Within PBEsol, wurtzite GaN (P63mc) (+6.75% shear strain between [1-100] and [11-20]) is found to have a lowest ω_opt(Γ) (< 0 if imaginary) of 132.6 1/cm.
Within PBEsol, brownmillerite Sr2In2O5 (Ima2, #46) (+1% uniaxial strain along [001]) (remark: doubtful) is found to have a total (electronic + ionic) dielectric constant of 13.9.
Rb2PtSe2 (Immm, #71) was studied in PBEsol (remark: without LO-TO splitting), where its highest phonon wavenumber at q = 0 (without LO–TO splitting) equals 219 1/cm.
InBiO4 (Cmmm, #65) (-1.5% biaxial strain in the (001) plane) was studied in PBEsol (remark: without LO-TO splitting), where its highest phonon wavenumber at q = 0 (without LO–TO splitting) equals 675 1/cm.
Y2GeSi2 (Immm, #71) was studied in PBEsol, where its longitudinal wave velocity of the polycrystalline aggregate equals 5.646 km/s, its transverse elastic wave velocity in the polycrystal equals 3.347 km/s and its Debye temperature from elastic constants equals 406.4 K.
InMnVF6 (P312) was studied in PBEsol (remark: doubtful), where its unit cell dimension c equals 5.721 Å.
Sc3NiCu2 (Cmmm, #65) (-1.5% biaxial strain in the (001) plane) was studied in r2SCAN+rVV10 (remark: doubtful), where its strain energy per atom equals 3.164 meV/atom.
ZnSeF (C2) (+2.4% biaxial strain in the (001) plane, other dimensions held) was studied in HSE06 (remark: without LO-TO splitting), where its highest phonon wavenumber at q = 0 (without LO–TO splitting) equals 493 1/cm.
Ti2S3Se (C2/m, #12) was studied in r2SCAN+D3(BJ), where its average nearest-neighbor distance at the 6-coordinate Ti site equals 2.448 Å.
Within HSEsol, Sc6Sn2O (Fm-3m, #225) is found to have a computed band gap Eg of 0.00 eV.
MgCdSSe (R3m, #160) (-2.25% biaxial strain in the (0001) plane) was studied in PBEsol, where its lowest ω_opt(Γ) (< 0 if imaginary) equals 49.76 1/cm, its average lattice thermal conductivity at room temperature equals 7.168 W/mK, its κL (⊥ c, 300 K) equals 7.615 W/mK, its κL along the c axis at room temperature equals 6.271 W/mK and its mean κ_lat of the monoisotopic crystal at room temperature equals 7.341 W/mK.
RbScF2Br2 (P4/mmm, #123) was studied in r2SCAN, where its a-axis lattice constant equals 4.069 Å, its unit cell dimension c equals 9.152 Å, its calculated density equals 3.596 g/cm^3, its mean NN distance equals 2.479 Å and its mean nearest-neighbor distance dNN(Br) equals 2.653 Å.